Computed values

amorphous Al2O3 between Pt(111) electrodes, Pt atom (bonded to 1 O at 2.08 Å and 9 Pt at 2.72 to 2.98 Å; in the electrode's outer plane) in a stack / r2SCAN ΔSCF (remark: atoms' shifts narrowly missed their lab check; one small model of the interface) / Pt 4f core-level shift relative to the mean binding energy inside the electrode: 0.15 eV
amorphous SiO2 sandwiched between two Pt(111) electrodes, Pt atom (bonded to 1 O at 2.00 Å and 9 Pt at 2.72 to 2.86 Å; in the electrode's outer plane) in a stack / LAK ΔSCF on r2SCAN geometries (remark: atoms' shifts narrowly missed their lab check; one small model of the interface; the stack has a lower, rebuilt form) / Pt 4f core-level shift relative to the mean binding energy inside the electrode: 0.41 eV
amorphous ZrO2 sandwiched between two Pt(111) electrodes, Pt atom (bonded to 9 Pt at 2.75 to 2.85 Å and 1 Zr at 2.77 Å; in the electrode's outer plane) in a stack / PBEsol ΔSCF on r2SCAN geometries (remark: atoms' shifts narrowly missed their lab check; one small model of the interface) / Pt 4f core-level shift relative to the mean binding energy inside the electrode: -0.15 eV / initial-state contribution to the Pt 4f core-level shift relative to the mean line inside the electrode: -0.46 eV / final-state term of ΔEB(Pt 4f) relative to the mean EB in the electrode interior: 0.31 eV
monoclinic HfO2(010) between Pt(111) electrodes, Pt atom (bonded to 9 Pt at 2.66 to 2.87 Å; in the electrode's outer plane) in a stack / r2SCAN ΔSCF (remark: atoms' shifts narrowly missed their lab check; one small model of the interface) / Pt 4f core-level shift relative to the mean binding energy inside the electrode: -0.13 eV